First-principles data

PBEsol+U+V predicts that Fe2O6Re [P42/mnm, No. 136] (element: Fe) has an average linear-response Hubbard U of 6.59 eV, an average intersite interaction V with the ligands from linear-response theory of 1.31 eV and a d-orbital contribution to the valence band maximum from PBEsol+U+V of 43 %.
PBEsol+U+V gives CoF6Mg2 [P42/mnm, No. 136] (element: Co) an average linear-response Hubbard U of 6.73 eV, an average intersite interaction V with the ligands from linear-response theory of 1.35 eV and a d-orbital contribution to the valence band maximum from PBEsol+U+V of 51 %.
PBEsol+U+V predicts that Fe3O4 [C2/m, No. 12] (element: Fe) has an average linear-response Hubbard U of 6.48 eV, an average intersite interaction V with the ligands from linear-response theory of 1.01 eV and a d-orbital contribution to the valence band maximum from PBEsol+U+V of 34 %.
PBEsol+U+V gives Cl3Mo [P63/mcm, No. 193] (element: Mo) an average linear-response Hubbard U of 3.66 eV, an average intersite interaction V with the ligands from linear-response theory of 0.41 eV and a d-orbital contribution to the valence band maximum from PBEsol+U+V of 50 %.